Simulation summary

compound	space group	case	method	remark	energy of formation [eV]
PtTi<sub>3</sub>Si<sub>4</sub>	Pm, No. 6	neutral Ti self-interstitial (Ti<sub>i</sub>), 32-site supercell, all Δμ = 0 relative to the elemental phases	DFT-r2SCAN	doubtful: it includes the strain energy of another functional's geometry	1.39